Calculated properties

When a neutral Pt-on-Ge antisite (site 3 of 3) in Pd4PtNiGe3 (P1) (27-atom cell, from the pure elements) is calculated with N12 (remark: doubtful: it includes the strain energy of another functional's geometry), the formation enthalpy is 3.25 eV.

When Sr substituting for Ba in Ba2CdReO6 (Fm-3m) (1 in 8) is calculated with DFT-PBEsol, the density of electronic states g(E) within roughly 0.4 eV on either side of the Fermi level is 0.438 states/eV per atom, the spin polarization P close to the Fermi level is 49.73 %, the net μ_spin per cell is 3.949 μB and the largest on-site spin moment is 0.483 μB.

When neutral tin on the sulfur site in trigonal SSe₃SnTa (P3m1, no. 156) (24-atom cell, from the pure elements) is calculated with PET-OMat-S (machine-learned potential) (remark: doubtful: it includes the strain energy of another functional's geometry), the formation enthalpy is 2.13 eV.

We ran DFT (LDA) on monoclinic Al₂Se₅ (C2/m, no. 12) and found that its directional harmonic mean hole mass ⟨1/mh*⟩⁻¹ is 0.782 m_0.